{"formula": "the gas-phase reaction CF2CCHC(CF2)OH → CF2CCHC(CF2)O + H", "xc": "PBE0-D3(BJ)", "heat of reaction, ΔH, at 298 K [kJ mol⁻¹]": 328.5, "ΔS_rxn (298 K, 1 bar) [J/(mol K)]": 120}
{"formula": "alpha-quartz silicon(IV) oxide", "case": "defect pair of an O self-interstitial and an O self-interstitial, charge -1, spin 1/2, about C1 symmetry, nucleus: O with 2 Si at 1.61 to 1.64 Å, 2.42 Å from the atom with the most spin", "xc": "DD-PBE0 on HSE06 geometries", "¹⁷O hyperfine coupling (A_xx + A_yy + A_zz)/3 [MHz]": -1.36, "¹⁷O anisotropic HFCC A_aniso (A∥ = A_iso + 2A_aniso) [MHz]": -3.64, "electric quadrupole interaction constant eQV_zz/h of O-17 [MHz]": -5.76, "local spin population from Voronoi analysis [electrons]": 0.016}
{"formula": "low-density a-InGaZnO4 (ρ = 5.24 g/cm³)", "case": "O atom (neighbours Ga at 1.87 Å (which has 4 O), Zn at 1.96 Å (4 O), In at 2.04 Å (5 O)), quenched structure 3, no defects", "xc": "HSE06 ΔSCF on r2SCAN geometries", "remark": "not checked against measurements; a learned potential made the glass", "ΔBE(O 1s) relative to the O mean in the defect-free film [eV]": 0.00}
{"formula": "two-atom system of uncharged He and Os in free space", "case": "lowest-energy state found, with respect to the isolated atoms", "xc": "scalar-relativistic PBE0", "remark": "not checked against measurements; lacks spin-orbit coupling, which matters here", "energy relative to the separated atoms at R = 2 Å [eV]": 0.648, "energy relative to the separated atoms at R = 2.2 Å [eV]": 0.418, "energy relative to the separated atoms at R = 2.4 Å [eV]": 0.266, "energy relative to the separated atoms at R = 2.6 Å [eV]": 0.166, "energy relative to the separated atoms at R = 2.8 Å [eV]": 0.099, "energy relative to the separated atoms at R = 3 Å [eV]": 0.056}
{"formula": "the gas-phase reaction Zr(OEt)4 → Zr(OH)(OEt)3 + C2H4", "xc": "CCSD(T)//PBE0-D3(BJ)", "remark": "not checked against measurements", "ΔrH(298 K) [kJ mol⁻¹]": 60.3}
{"formula": "amorphous In-Ga-Zn-O (In:Ga:Zn = 5:1:6)", "case": "In atom (bonded to 5 O; 4.00 Å from the defect) at an O vacancy holding one H (charge -1; as H on metal; the missing O was bonded to 3 In; nearest metals In at 1.9 Å, In at 2.2 Å, In at 2.4 Å, In at 2.5 Å and Ga at 3.6 Å)", "xc": "LAK on r2SCAN geometries", "remark": "such values missed their lab check, which had only other elements; a learned potential made the glass; it may ionize in a larger cell; metals trap two of the electrons, and in HSE06 such forms are almost never as stable as charge +1; includes a lasting rearrangement of the glass", "quadrupole coupling constant C_Q of ¹¹⁵In [MHz]": -173}
{"formula": "the reaction MoOBr3* → MoBr3* + O* on Mo(110) precovered with 8.0 O per nm²", "case": "1.12 nm² cell", "xc": "r2SCAN+rVV10//rev-vdW-DF2", "remark": "the same calculation in rev-vdW-DF2 missed its lab check on clean surfaces' barriers; the layer rearranges into a higher form than its reference, and a lower one may exist; the barrier may be far too high, as the top wasn't joined to the reactant; no saddle, as the path falls straight to the products", "E_a along the proposed path (from the adsorbed reactant) [eV]": 0.54}
{"formula": "surface reaction COOH_ads → CO2_ads + H_ads on single-crystal Ir(211)", "xc": "r2SCAN+rVV10//rev-vdW-DF2", "remark": "the same calculation in rev-vdW-DF2 missed its lab check", "activation energy from the adsorbed reactant [eV]": 1.09}